Simulation summary

With GFN1-xTB (tight binding), we obtain for ordered Si0.5Sn0.5 (space group Pmma) a lowest zone-centre optic mode frequency (negative when imaginary) of 18.08 cm-1.